A two-dimensional crystal of WSTe in Imm2, #44 (2-layer) was studied in r2SCAN meta-GGA, where its ionization potential equals 4.94 eV. Within DFT-LDA, neutral Va_{S} (next to 1 Sn and 2 Ti) in HfTiSnS₆ in Cm, #8 (27-site supercell, all Δμ = 0 relative to the elemental phases) (remark: doubtful: it includes the strain energy of another functional's geometry) is found to have an energy of formation of 1.65 eV.